At the DFT (PBEsol) level, a (111) slab of awaruite (FeNi3) (8.2 Å thick film) shows a net spin moment of 1.22 Bohr magnetons per atom. At the DFT (PBE) level, a (010) slab of orthorhombic CoTe2 (Pnnm) (15.7 Å thick film) (remark: doubtful) shows a net spin moment of 0.00 Bohr magnetons per atom. At the DFT (LDA) level, a nanosheet of NbFeO2Se2 (P2/m) (2-layer slab) shows a net spin moment of 0.50 Bohr magnetons per atom. According to DFT (r2SCAN), Co2Mg (P63/mmc) has a net spin moment of 1.04 Bohr magnetons per atom. According to DFT (PBE), a (110) slab of Co2HfSc (Fm-3m) (4.4 Å thick film) has a net spin moment of 0.00 Bohr magnetons per atom. At the DFT (r2SCAN) level, a (010) slab of Fe3Mn (Cmmm) (6.0 Å thick film) shows a net spin moment of 2.97 Bohr magnetons per atom. According to DFT (PBE), Ni2Pt3Ru (C2/m) has a net spin moment of 0.32 Bohr magnetons per atom. At the DFT (PBEsol) level, a (110) slab of Cu3Co (P4/mmm) (5.2 Å thick film) shows a net spin moment of 0.44 Bohr magnetons per atom.